[HSE12] ordered GeS0.125Se0.25Te0.625 (P1), neutral vacant tellurium site (site 3 of 5), 48-atom cell (remark: doubtful): computed largest eigenvalue gap in the neighborhood of the Fermi level = 0.466 eV, computed E_LUMO − E_HOMO = 0.466 eV